intermetallic NbPd (Pmma, No. 51); rev-vdW-DF2; DOS near E_F (about ±0.2 eV) 0.956 states/eV per atom; average v_F 3.751 10⁵ m/s